First-principles data

At the transition-state theory with Eckart tunneling on PBE0-D3(BJ)//ωB97X-D3(BJ) level, the homogeneous gas-phase protolytic reaction between Hf(CH3O)I3 and CH3OH producing Hf(CH3O)2I2 and HI (remark: the same calculation in ωB97M-V missed its lab check on rates) shows a log₁₀ of the rate coefficient in cm³ molecule⁻¹ s⁻¹ at 100 °C in the high-pressure limit of -15.2, a log₁₀ of the rate coefficient in cm³ molecule⁻¹ s⁻¹ at 200 °C in the high-pressure limit of -14.9, a log₁₀ of the rate coefficient in cm³ molecule⁻¹ s⁻¹ at 300 °C in the high-pressure limit of -14.8 and a log₁₀ of the rate coefficient in cm³ molecule⁻¹ s⁻¹ at 400 °C in the high-pressure limit of -14.6. According to transition-state theory with Eckart tunneling on CCSD(T)//ωB97X-D3(BJ), the gas-phase protolysis TiBr4 + PH3 → Ti(PH2)Br3 + HBr (remark: the same calculation in ωB97M-V missed its lab check on rates; its basis overbinds saddles with such heavy atoms, so the barrier is probably too low) has a log₁₀ of the rate coefficient in cm³ molecule⁻¹ s⁻¹ at 100 °C in the high-pressure limit of -34.5, a log₁₀ of the rate coefficient in cm³ molecule⁻¹ s⁻¹ at 200 °C in the high-pressure limit of -29.9, a log₁₀ of the rate coefficient in cm³ molecule⁻¹ s⁻¹ at 300 °C in the high-pressure limit of -26.8 and a log₁₀ of the rate coefficient in cm³ molecule⁻¹ s⁻¹ at 400 °C in the high-pressure limit of -24.6. At the transition-state theory with Eckart tunneling on r2SCAN-D4//ωB97X-D3(BJ) level, the gas-phase formation of MoO2(SiCl3)F and SiCl3F from MoO2F2 and Si2Cl6 by silylation (remark: not checked against measurements) shows a log₁₀ of the rate coefficient in cm³ molecule⁻¹ s⁻¹ at 100 °C in the high-pressure limit of -42.6, a log₁₀ of the rate coefficient in cm³ molecule⁻¹ s⁻¹ at 200 °C in the high-pressure limit of -36.9, a log₁₀ of the rate coefficient in cm³ molecule⁻¹ s⁻¹ at 300 °C in the high-pressure limit of -33.1 and a log₁₀ of the rate coefficient in cm³ molecule⁻¹ s⁻¹ at 400 °C in the high-pressure limit of -30.5. According to transition-state theory with Eckart tunneling on PBE0-D3(BJ)//ωB97X-D3(BJ), the homogeneous gas-phase protolytic reaction between BBr3 and CH3CH(CH3)OH producing BBr2OCH(CH3)2 and HBr (remark: the same calculation in ωB97M-V missed its lab check on rates) has a log₁₀ of the rate coefficient in cm³ molecule⁻¹ s⁻¹ at 100 °C in the high-pressure limit of -14.7, a log₁₀ of the rate coefficient in cm³ molecule⁻¹ s⁻¹ at 200 °C in the high-pressure limit of -14.8, a log₁₀ of the rate coefficient in cm³ molecule⁻¹ s⁻¹ at 300 °C in the high-pressure limit of -14.9 and a log₁₀ of the rate coefficient in cm³ molecule⁻¹ s⁻¹ at 400 °C in the high-pressure limit of -14.9. At the transition-state theory with Eckart tunneling on ωB97M-V//ωB97X-D3(BJ) level, the exchange reaction SiH2I2(g) + Al(C2H5)3(g) → SiH2ICH2CH3(g) + Al(C2H5)2I(g) (remark: not checked against measurements) shows a log₁₀ of the rate coefficient in cm³ molecule⁻¹ s⁻¹ at 100 °C in the high-pressure limit of -24.1, a log₁₀ of the rate coefficient in cm³ molecule⁻¹ s⁻¹ at 200 °C in the high-pressure limit of -22.5, a log₁₀ of the rate coefficient in cm³ molecule⁻¹ s⁻¹ at 300 °C in the high-pressure limit of -21.3 and a log₁₀ of the rate coefficient in cm³ molecule⁻¹ s⁻¹ at 400 °C in the high-pressure limit of -20.5. At the transition-state theory with Eckart tunneling on PW6B95-D3(BJ)//ωB97X-D3(BJ) level, the gas-phase abstraction Ru(cod)(CO)3 + OH → Ru(cyclo[CH2CH2CHCHCH2CHCHCH])(CO)3 + H2O (cod: 1,5-cyclooctadiene) (remark: not checked against measurements; overstated, as the saddle lies below the reactants) shows a log₁₀ of the rate coefficient in cm³ molecule⁻¹ s⁻¹ at 100 °C in the high-pressure limit of -9.5, a log₁₀ of the rate coefficient in cm³ molecule⁻¹ s⁻¹ at 200 °C in the high-pressure limit of -9.9, a log₁₀ of the rate coefficient in cm³ molecule⁻¹ s⁻¹ at 300 °C in the high-pressure limit of -10.4 and a log₁₀ of the rate coefficient in cm³ molecule⁻¹ s⁻¹ at 400 °C in the high-pressure limit of -10.6. According to transition-state theory with Eckart tunneling on ωB97M-V//ωB97X-D3(BJ), the gas-phase reaction HfCp2Cl2 + cyclo[OSiH2OSiH2] → Hf(OSiH2OSiH2(cyclo[CHCHCHCHCH]))CpCl2 (second reactant: a molecular model of a siloxane ring of two Si; surface modeled: silica) (remark: not checked against measurements) has a log₁₀ of the rate coefficient in cm³ molecule⁻¹ s⁻¹ at 100 °C in the high-pressure limit of -24.1, a log₁₀ of the rate coefficient in cm³ molecule⁻¹ s⁻¹ at 200 °C in the high-pressure limit of -22.2, a log₁₀ of the rate coefficient in cm³ molecule⁻¹ s⁻¹ at 300 °C in the high-pressure limit of -21.0 and a log₁₀ of the rate coefficient in cm³ molecule⁻¹ s⁻¹ at 400 °C in the high-pressure limit of -20.0. At the transition-state theory with Eckart tunneling on PW6B95-D3(BJ)//ωB97X-D3(BJ) level, the gas-phase reaction CoCp2 + SiF(OSiH3)3 → CoCpF + Si(OSiH3)3(cyclo[CHCHCHCHCH]) (second reactant: a molecular model of a fluoride; surface modeled: silica) (remark: not checked against measurements; needs a change of spin, so may be far slower; another path, which needs no crossing of spins, may set the rate) shows a log10 k at 100 °C (quartet path, high-pressure limit, k in cm³ molecule⁻¹ s⁻¹) of -36.4, a log10 k at 200 °C (quartet path, high-pressure limit, k in cm³ molecule⁻¹ s⁻¹) of -32.1, a log10 k at 300 °C (quartet path, high-pressure limit, k in cm³ molecule⁻¹ s⁻¹) of -29.2 and a log10 k at 400 °C (quartet path, high-pressure limit, k in cm³ molecule⁻¹ s⁻¹) of -27.1. According to transition-state theory with Eckart tunneling on PBE0-D3(BJ)//ωB97X-D3(BJ), the gas-phase protolysis Mo(N(CH3)2)4 + N2H4 → Mo(N(CH3)2)3(NH2NH) + HN(CH3)2 (remark: the same calculation in ωB97M-V missed its lab check on rates) has a log₁₀ of the rate coefficient in cm³ molecule⁻¹ s⁻¹ at 100 °C in the high-pressure limit of -21.1, a log₁₀ of the rate coefficient in cm³ molecule⁻¹ s⁻¹ at 200 °C in the high-pressure limit of -19.8, a log₁₀ of the rate coefficient in cm³ molecule⁻¹ s⁻¹ at 300 °C in the high-pressure limit of -18.9 and a log₁₀ of the rate coefficient in cm³ molecule⁻¹ s⁻¹ at 400 °C in the high-pressure limit of -18.2. According to transition-state theory with Eckart tunneling on PBE0-D3(BJ)//ωB97X-D3(BJ), the isolated-molecule (gas-phase) reaction Al(CH3CH(CH3)O)(CH3)(NH2) + NH3 → Al(CH3CH(CH3)O)(NH2)2 + CH4 (remark: the same calculation in ωB97M-V missed its lab check on rates) has a log₁₀ of the rate coefficient in cm³ molecule⁻¹ s⁻¹ at 100 °C in the high-pressure limit of -17.2, a log₁₀ of the rate coefficient in cm³ molecule⁻¹ s⁻¹ at 200 °C in the high-pressure limit of -16.4, a log₁₀ of the rate coefficient in cm³ molecule⁻¹ s⁻¹ at 300 °C in the high-pressure limit of -15.9 and a log₁₀ of the rate coefficient in cm³ molecule⁻¹ s⁻¹ at 400 °C in the high-pressure limit of -15.4. According to transition-state theory with Eckart tunneling on r2SCAN-D4//ωB97X-D3(BJ), the gas-phase ligand exchange PtH(CH3)2Cp + AlH3 → PtH2(CH3)Cp + AlH2(CH3) (remark: not checked against measurements) has a log₁₀ of the rate coefficient in cm³ molecule⁻¹ s⁻¹ at 100 °C in the high-pressure limit of -17.5, a log₁₀ of the rate coefficient in cm³ molecule⁻¹ s⁻¹ at 200 °C in the high-pressure limit of -16.8, a log₁₀ of the rate coefficient in cm³ molecule⁻¹ s⁻¹ at 300 °C in the high-pressure limit of -16.3 and a log₁₀ of the rate coefficient in cm³ molecule⁻¹ s⁻¹ at 400 °C in the high-pressure limit of -15.9. According to transition-state theory with Eckart tunneling on PW6B95-D3(BJ)//ωB97X-D3(BJ), the exchange reaction SiBr3CH3(g) + Al(CH3)3(g) → SiBr2(CH3)2(g) + Al(CH3)2Br(g) (remark: not checked against measurements) has a log₁₀ of the rate coefficient in cm³ molecule⁻¹ s⁻¹ at 100 °C in the high-pressure limit of -26.1, a log₁₀ of the rate coefficient in cm³ molecule⁻¹ s⁻¹ at 200 °C in the high-pressure limit of -23.9, a log₁₀ of the rate coefficient in cm³ molecule⁻¹ s⁻¹ at 300 °C in the high-pressure limit of -22.4 and a log₁₀ of the rate coefficient in cm³ molecule⁻¹ s⁻¹ at 400 °C in the high-pressure limit of -21.4. According to transition-state theory with Eckart tunneling on PW6B95-D3(BJ)//ωB97X-D3(BJ), the exchange reaction SiHCl2CH2CH3(g) + Zn(C2H5)2(g) → SiHCl(CH2CH3)2(g) + Zn(C2H5)Cl(g) (remark: not checked against measurements) has a log₁₀ of the rate coefficient in cm³ molecule⁻¹ s⁻¹ at 100 °C in the high-pressure limit of -27.4, a log₁₀ of the rate coefficient in cm³ molecule⁻¹ s⁻¹ at 200 °C in the high-pressure limit of -25.0, a log₁₀ of the rate coefficient in cm³ molecule⁻¹ s⁻¹ at 300 °C in the high-pressure limit of -23.4 and a log₁₀ of the rate coefficient in cm³ molecule⁻¹ s⁻¹ at 400 °C in the high-pressure limit of -22.2. According to transition-state theory with Eckart tunneling on r2SCAN-D4//ωB97X-D3(BJ), the gas-phase protolysis Pt(MeCp)(CH3)(OH)2 + H2O → Pt(MeCp)(OH)3 + CH4 (remark: the same calculation in ωB97M-V missed its lab check on rates) has a log₁₀ of the rate coefficient in cm³ molecule⁻¹ s⁻¹ at 100 °C in the high-pressure limit of -37.6, a log₁₀ of the rate coefficient in cm³ molecule⁻¹ s⁻¹ at 200 °C in the high-pressure limit of -32.7, a log₁₀ of the rate coefficient in cm³ molecule⁻¹ s⁻¹ at 300 °C in the high-pressure limit of -29.5 and a log₁₀ of the rate coefficient in cm³ molecule⁻¹ s⁻¹ at 400 °C in the high-pressure limit of -27.1. According to transition-state theory with Eckart tunneling on r2SCAN-D4//ωB97X-D3(BJ) (ωB97X-V for some structures), vapor-phase Si2H6 addition to MoOCl3 producing Mo(SiH3O)(SiH3)Cl3 (remark: not checked against measurements; may be far slower at low pressure) has a log₁₀ of the rate coefficient in cm³ molecule⁻¹ s⁻¹ at 100 °C in the high-pressure limit of -26.5, a log₁₀ of the rate coefficient in cm³ molecule⁻¹ s⁻¹ at 200 °C in the high-pressure limit of -24.2, a log₁₀ of the rate coefficient in cm³ molecule⁻¹ s⁻¹ at 300 °C in the high-pressure limit of -22.6 and a log₁₀ of the rate coefficient in cm³ molecule⁻¹ s⁻¹ at 400 °C in the high-pressure limit of -21.5. At the transition-state theory with Eckart tunneling on PW6B95-D3(BJ)//ωB97X-D3(BJ) level, the gas-phase oxidative addition Mo(EtCp)2 + H2O → MoH(EtCp)2(OH) (remark: the same calculation in ωB97M-V missed its lab check on rates; needs a change of spin, so may be far slower; another path, which needs no crossing of spins, may set the rate; may be far slower at low pressure) shows a decadic logarithm of the infinite-pressure rate coefficient in cm³ s⁻¹ molecule⁻¹ for the singlet route at 100 °C of -21.1, a decadic logarithm of the infinite-pressure rate coefficient in cm³ s⁻¹ molecule⁻¹ for the singlet route at 200 °C of -19.8, a decadic logarithm of the infinite-pressure rate coefficient in cm³ s⁻¹ molecule⁻¹ for the singlet route at 300 °C of -18.8 and a decadic logarithm of the infinite-pressure rate coefficient in cm³ s⁻¹ molecule⁻¹ for the singlet route at 400 °C of -18.1.